DFT results

r²SCAN predicts that MnFe2Si (Fm-3m) has an in-plane strain for the best match to the MgO(001) substrate without symmetry breaking of 6.8 %, a minimal coincident interface area (MCIA) with MgO(001) at 2% tolerance of 80 Å², an ε_misfit for the best simple lattice match to MgO(001) without symmetry breaking of 6.8 % and an in-plane strain for the best simple epitaxial match to (001)-oriented MgO of 6.8 %.
r²SCAN predicts that GaCo4Mn3 (I4/mmm) has an in-plane strain for the best match to the MgO(001) substrate without symmetry breaking of 5.0 %, a minimal coincident interface area (MCIA) with MgO(001) at 2% tolerance of 71 Å², an ε_misfit for the best simple lattice match to MgO(001) without symmetry breaking of 5.0 % and an in-plane strain for the best simple epitaxial match to (001)-oriented MgO of 5.0 %.